First-principles data

We ran PBE on Ra3Pd2PtCd3 in P-62m and found that its density ρ is 8.99 g/cm3, its atomization energy per atom is 2.58 eV atom⁻¹ and its total DOS at the Fermi energy is 0.33 per eV per atom.
We ran r2SCAN+rVV10 on CaO in F-43m and found that its ΔHf is -3.00 eV atom⁻¹. Experiment gives CaO (Fm-3m) a formation enthalpy of -635.09 kJ/mol, or -3.2911 eV/atom.